## S segregant at the N-terminated Ru(0001)/TiN(111) coincidence interface, substituting on the most compressed Ru site, one solute atom per 1.01 nm², matched at 16:13 surface cells, rotated by 13.9°, TiN strained by 0.3% and 0.3%
DFT (r2SCAN) results
remark: not checked against measurements; an idealized interface, with no sites tried inside the TiN
segregation energy from substitutional solution in bulk ruthenium (negative when the solute is bound): -1.56 eV

## Pd segregated to the (21-31) twin boundary of hcp Ru, area per solute atom of 0.93 nm²
DFT (r2SCAN) results
remark: this method missed its lab check
minimum segregation energy over all sites, relative to a substitutional site in bulk Ru (negative if bound): -0.54 eV